Simulation summary

Formula & Symmetry & Case & Functional & Net spin on the atom (in its Voronoi cell) [electrons] \\
\hline
c-silicon & - & In-vacancy complex, charge -2, spin 1/2, about C2h symmetry, nucleus: In with 6 Si at 2.81 to 2.83 Å, part of the defect, 2.83 Å from the atom with the most spin & r2SCAN on HSE06 geometries & -0.007 \\
alpha-quartz silica & P3221, No. 154 & Mg incorporated on the Si sublattice complexed with B incorporated on the Si sublattice, charge 0, spin 1/2, about C1 symmetry, nucleus: Si with 4 O at 1.60 to 1.61 Å, 3.59 Å from the atom with the most spin & r2SCAN on HSE06 geometries & 0.000 \\
4H-SiC & P63mc & interstitial Ti, 4H polytype, charge +2, spin 1, about C3v symmetry, nucleus: Si with 4 C at 1.78 to 2.05 Å and 1 Ti at 2.22 Å, 2.22 Å from the atom with the most spin, mean of 3 alike & DD-PBE0 on HSE06 geometries & 0.055 \\
monoclinic hafnium oxide & P21/c, No. 14 & Zr incorporated on the Hf sublattice, charge -1, spin 1/2, about C1 symmetry, nucleus: Hf with 7 O at 2.05 to 2.25 Å, 3.57 Å from the atom with the most spin & DD-PBE0 on HSE06 geometries & 0.011 \\
β-silicon nitride & - & Zr incorporated on the Si sublattice, charge -1, spin 1/2, about Cs symmetry, nucleus: Zr with 5 N at 2.02 to 2.70 Å, part of the defect and with the most spin & PBEsol on HSE06 geometries & 0.431 \\